Calculated properties

compound & symmetry & case & functional & result \\
\hline
Br1 F2 Rb1 & P6₃/mmc, hexagonal & (0001) in-plane biaxial strain of +2% & SevenNet-0 (machine-learned potential) & volume 28.8 Å³/atom \\
Mo2 P1 Sb1 & Pmn2₁, orthorhombic & - & r2SCAN+SOC & density of states within about 0.2 eV of the Fermi energy 0.505 states/eV per atom \\
Co2 Ru1 Si2 & I4/mmm, tetragonal & ε_biax = +2% in the (001) plane, all other strains zero & r2SCAN+rVV10 & theoretical band gap 0.00 eV \\
Mn1 Rh1 Te1 & F4̄3m, cubic & - & PBEsol & elastic constant C12 114.3 GPa; elastic constant C44 33.16 GPa; largest atomic spin magnetic moment 3.793 Bohr magnetons; ν_VRH 0.400; longitudinal acoustic velocity (polycrystalline average) 4.399 km/s; S-wave velocity of the polycrystalline material 1.797 km/s \\
Co2Fe & C2/c & - & vdW-DF-cx & density of states within about 0.2 eV of the Fermi energy 1.149 states/eV per atom; near-EF spin polarization -44.90 %; largest atomic spin magnetic moment 2.466 Bohr magnetons \\
D022 VAl₃ & I4/mmm, tetragonal & -1.6% uniaxial deformation along [100] & PBEsol+DMFT & highest long-lived on-site d-electron moment in the paramagnetic (PM) phase 0.168 Bohr magnetons; instantaneous d-shell moment (maximum over sites) 1.840 Bohr magnetons; quasiparticle mass enhancement 1.249 \\
Al6 N8 Si1 Zn1 & P4̄2m, tetragonal & - & PBEsol & Voigt–Reuss–Hill shear modulus 115.2 GPa; Young's modulus E in the Hill approximation 290.1 GPa; elastic constant C11 299.2 GPa; elastic constant C12 153.4 GPa; elastic constant C13 158.5 GPa \\
Nb2 Ru1 & P3̄m1, trigonal & pressure: 4 GPa & r2SCAN+D3(BJ) & volume 15.9 Å³/atom \\
Au2 Ga2 S1 Se3 & Pm, monoclinic & - & HLE17 & electron effective mass 0.47 m₀ \\
As1 In2 O8 Ta1 & Cmmm, orthorhombic & - & HISS & incompressibility 222 GPa \\
H3 S2 & P1, triclinic & - & HSE06+D3 & longest center-to-vertex distance in the S coordination polyhedron 1.351 Å \\
Sn5 Sr1 Te6 & C2/m, monoclinic & - & HSE06 & theoretical minimum vertical band gap 0.710 eV; hole conductivity effective mass (directional harmonic mean) 0.119 m₀ \\
Na1 Rh1 Se2 & R3m, rhombohedral & - & r2SCAN & lattice constant a 3.769 Å; c-axis length 20.13 Å; ρ_calc 5.710 g cm⁻³; ⟨dNN⟩ 2.642 Å \\
Al1 Ni3 Ti2 & P4/mmm, tetragonal & - & HISS & volume 12.7 Å³/atom \\
Ag3 F7 Ti1 & R3m, rhombohedral & +2% uniaxial deformation along [112̄0] & PBEsol & theoretical band gap 1.36 eV \\
Si3 Sn1 & P4̄m2, tetragonal & - & revM11 & theoretical band gap 4.40 eV \\
As1 Ga3 N3 Sb1 & P3m1, trigonal & - & MACE-MPA-0 (machine-learned potential) & Voigt–Reuss–Hill shear modulus 25.66 GPa; Young's modulus E in the Hill approximation 68.52 GPa; elastic constant C11 181.1 GPa; elastic constant C12 78.31 GPa; elastic constant C13 20.16 GPa; elastic constant C33 88.31 GPa \\
zinc-blende AlP & - & strained +3% in shear between [110] and [001] & r2SCAN & ⟨dNN⟩ 2.359 Å; minimum first-shell coordination distance d_min of P 2.359 Å; longest center-to-vertex distance in the P coordination polyhedron 2.387 Å \\
O2 Ru2 S4 Sr1 & C2, monoclinic & (001) in-plane biaxial strain of +1% & PBEsol+DMFT & highest long-lived on-site d-electron moment in the paramagnetic (PM) phase 0.251 Bohr magnetons; instantaneous d-shell moment (maximum over sites) 1.660 Bohr magnetons; quasiparticle mass enhancement 1.195 \\
C1 N1 Ru1 Ti3 & Imm2, orthorhombic & - & r2SCAN & ρ_calc 5.985 g cm⁻³; ⟨dNN⟩ 2.003 Å; lattice constant a 4.164 Å; unit-cell parameter b 4.181 Å; c-axis length 8.626 Å; mean bond length between the Ru site and its 3 nearest neighbours 2.072 Å \\
Ag1 Cl5 Li4 & R3m, rhombohedral & - & HSE06 & theoretical minimum vertical band gap 4.212 eV \\
Cd3 S4 Sr1 & P4/mmm, tetragonal & - & r2SCAN+D3(BJ) & formation energy -1.19 eV atom⁻¹ \\
4H-Ge & - & -0.8% uniaxial deformation along [112̄0] & PET-OMat-S (machine-learned potential) & lowest optical phonon frequency at Γ (imaginary shown as negative) 47.19 cm⁻¹ \\
NaCd2GaSe2S2 & Fmm2 & - & PET-MAD-S 1.6 (machine-learned potential) & S-wave velocity of the polycrystalline material 1.812 km/s; Debye temperature derived from elastic moduli 205.2 K \\